Simulation summary

SevenNet-l3i5 (machine-learned potential) predicts that a neutral Al antisite on the Ru site (Al_Ru) in RuCoAl2 [P4/mmm, #123] (32-atom cell, μ_i = μ_i(pure element)) has a formation energy of 0.7 eV.
r²SCAN predicts that a neutral Hf vacancy in HfO2 [Pbca] (24-atom cell, O-rich) (remark: doubtful: it includes the strain energy of another functional's geometry) has a formation energy of 6.4 eV.
r²SCAN gives a neutral vacant P site (Va_P) in KSnP [P63mc, #186] (24-atom cell, μ_i = μ_i(pure element)) (remark: doubtful) a formation energy of 2.0 eV.
GGA-PBE gives a neutral Ti vacancy (site 1 of 4) in HfTi4C2N3 [Cm] (30-atom cell, from the pure elements) a formation energy of 4.7 eV.
PET-OMAD-S (machine-learned potential) predicts that a neutral Te-on-Sb antisite (next to 4 Se and 2 Te) in Sb4Se3Te3 [P-1] (30-atom cell, from the pure elements) has a formation energy of 0.9 eV.
LDA gives a neutral vacant S site (Va_S) in PbSnSSe [R3m, #160] (28-atom cell, μ_i = μ_i(pure element)) (remark: doubtful: it includes the strain energy of another functional's geometry) a formation energy of 2.5 eV.
r²SCAN+D3(BJ) gives a neutral Zn vacancy in chalcopyrite ZnGeAs2 [I-42d] (32-atom cell, from the pure elements) (remark: doubtful: it includes the strain energy of another functional's geometry) a formation energy of 2.8 eV.
GGA-PBEsol predicts that a neutral Al vacancy in C15 CaAl2 [Fd-3m] (24-atom cell, Ca-rich) has a formation energy of 1.0 eV.
LDA gives a neutral vacant Mo site (Va_Mo) (next to 3 S and 3 Te) in a sheet of Mo3S4Te2 (27-atom cell, μ_i = μ_i(pure element)) (remark: doubtful: it includes the strain energy of another functional's geometry) a formation energy of 5.1 eV.
SevenNet-0 (machine-learned potential) predicts that a neutral O vacancy (next to 3 Si) in MgSiO3 [C2/m] (30-atom cell, from the pure elements) has a formation energy of 6.9 eV.
LDA gives a neutral Sn-on-Ge antisite (site 2 of 4) in SnGe4SeTe4 [Cm] (30-atom cell, from the pure elements) (remark: doubtful: it includes the strain energy of another functional's geometry) a formation energy of -0.3 eV.
LDA gives a neutral vacant Te site (Va_Te) (next to 3 Bi and 3 Ge) in GeBi2Te4 [R3m, #160] (28-atom cell, μ_i = μ_i(pure element)) (remark: doubtful: it includes the strain energy of another functional's geometry) a formation energy of 1.9 eV.